First-principles data

Task: estimate the r2SCAN result for a free-standing 2D crystal of Hf2VTe6 (No. 12) (1 layer).
Answer: work function 5.31 eV